DFT results

formula; theory; remark; enthalpy of the singlet transition state relative to the separated reactants at 298 K [kJ mol⁻¹]
ScBr₃ + SiH₂Cl₂ → ScBr₂Cl + SiH₂BrCl (gas-phase ligand exchange); CCSD(T)//ωB97X-D3(BJ); "not checked against measurements; its basis overbinds saddles with such heavy atoms, so the barrier is probably too low"; 9.9